Computed values

With harmonic transition-state theory on RPBE//rev-vdW-DF2, we obtain for the elementary step SiF2N(CH3)2* + * → N(CH3)2* + SiF2* on Si-terminated NbSi2(10-12) a log10 k_fwd (s⁻¹) at 200 °C of 3.9, a log10 k_fwd (s⁻¹) at 300 °C of 5.7, a log10 k_fwd (s⁻¹) at 400 °C of 6.9 and a log₁₀(k_−1/s⁻¹), reverse step, per site with θ = 1 for each reacting adsorbate, T = 300 °C of 8.2.
Calculations on the reaction Ru(Me-amd)2(CO)2* → Ru(Me-amd)2(CO)* + CO* on Al-terminated RuAl(100) (Me-amd: N,N'-dimethylacetamidinate) with harmonic transition-state theory on r2SCAN+rVV10//rev-vdW-DF2 (remark: the same calculation in rev-vdW-DF2 missed its lab check on barriers; DFT didn't follow the whole path) yield a log10 k_fwd (s⁻¹) at 200 °C of 4.5, a log10 k_fwd (s⁻¹) at 300 °C of 6.0, a log10 k_fwd (s⁻¹) at 400 °C of 7.1, a log₁₀(k_−1/s⁻¹), reverse step, per site with θ = 1 for each reacting adsorbate, T = 300 °C of -12.3 and a base-10 logarithm of the reactive sticking coefficient at 300 °C of 0.0.